With r2SCAN, we obtain for Ca8InN4 (space group I4/m) an intraband plasma frequency of 2.08 eV, a root-mean-square Fermi velocity of 4.24 ×10⁵ m/s, a product of electrical resistivity ρ and carrier mean free path λ of 61.5 ×10⁻¹⁶ Ω m², a minimum plasma energy ħω_p of 0.42 eV, a largest principal plasma frequency of 3.54 eV and a product of resistivity and electron mean free path along the most favourable axis of 21.6 ×10⁻¹⁶ Ω m².
Calculations on ordered RhSn0.5Si0.5 (space group Pmmn) with r2SCAN yield an intraband plasma frequency of 5.42 eV, a root-mean-square Fermi velocity of 8.01 ×10⁵ m/s, a product of electrical resistivity ρ and carrier mean free path λ of 14.0 ×10⁻¹⁶ Ω m², a minimum plasma energy ħω_p of 4.10 eV, a largest principal plasma frequency of 6.20 eV and a product of resistivity and electron mean free path along the most favourable axis of 11.1 ×10⁻¹⁶ Ω m².